Computed values

At the r²SCAN-D4//ωB97X-D3(BJ) level, the gas-phase ion-pair formation e⁻ + S(OMe)2 → S(OMe)⁻ + OCH3⁺ (rearranged) + e⁻ (remark: not checked against measurements) shows a thermochemical threshold at 0 K of 8.38 eV.

At the B2GP-PLYP-D3(BJ)//ωB97X-D3(BJ) level, the gas-phase dissociative electron attachment e⁻ + TaEt → Ta⁻ + C2H5 (remark: not checked against measurements; an atom's spin-orbit lowering may be too small) shows a thermochemical threshold at 0 K of 2.53 eV.

At the B2GP-PLYP-D3(BJ)//ωB97X-D3(BJ) level, the gas-phase ion-pair formation e⁻ + Nb(NtBu)Cl → NbCl⁻ + NtBu⁺ (rearranged) + e⁻ (remark: not checked against measurements; a ground state's spin is unsure) shows a thermochemical threshold at 0 K of 10.86 eV.

According to CCSD(T)//ωB97X-D3(BJ), dissociative electron capture by SnF<sub>2</sub>(NH<sub>2</sub>) in the gas phase giving SnF<sub>2</sub> + NH<sub>2</sub>⁻ (remark: not checked against measurements) has a thermochemical threshold at 0 K of 0.29 eV.

According to ωB97M-V//ωB97X-D3(BJ), the reaction TaO(NH<sub>2</sub>)(g) + e⁻ → TaO⁺(g) + NH<sub>2</sub>(g) + 2e⁻ (remark: not checked against measurements; spin-contaminated) has a thermochemical threshold at 0 K of 12.11 eV.

At the ωB97M-V//ωB97X-D3(BJ) level, the gas-phase DEA reaction MoFCl<sub>5</sub> + e⁻ → MoFCl<sub>4</sub>⁻ + Cl (remark: not checked against measurements; far from the other functionals) shows a thermochemical threshold at 0 K of -3.25 eV.

At the PBE0-D3(BJ)//ωB97X-D3(BJ) level, the gas-phase dissociative electron attachment e⁻ + iPrNH2 → CH3CH(CH2)NH2 + H⁻ (parent molecule: isopropylamine) (remark: not checked against measurements) shows a thermochemical threshold at 0 K of 3.59 eV.

At the B2GP-PLYP-D3(BJ)//ωB97X-D3(BJ) level, e + SrF → Sr+ + F- + e (ion-pair production, gas phase) (remark: not checked against measurements) shows a thermochemical threshold at 0 K of 7.78 eV.

At the r²SCAN-D4//ωB97X-D3(BJ) level, the gas-phase dissociative ionization e⁻ + WO2(NMe2)2 → WO2(NMe2) + NMe2⁺ + 2 e⁻ (remark: not checked against measurements; a ground state's spin is unsure; the ion is taken intact, though it has a lower isomer) shows a thermochemical threshold at 0 K of 12.32 eV.

At the r²SCAN-D4//ωB97X-D3(BJ) level, the dipolar dissociation (DD) channel e⁻ + BrCN → [CN]⁻ + Br⁺ + e⁻ (gas phase) (parent molecule: cyanogen bromide) (remark: not checked against measurements) shows a thermochemical threshold at 0 K of 11.87 eV.

According to ωB97M-V//ωB97X-D3(BJ), the gas-phase ion-pair formation e⁻ + BHMeCl → BMeCl⁺ + H⁻ + e⁻ (remark: not checked against measurements) has a thermochemical threshold at 0 K of 10.25 eV.

At the B2GP-PLYP-D3(BJ)//ωB97X-D3(BJ) level, the gas-phase EI fragmentation pathway GaHF + e⁻ → GaH + F⁺ + 2e⁻ (remark: not checked against measurements) shows a thermochemical threshold at 0 K of 21.43 eV.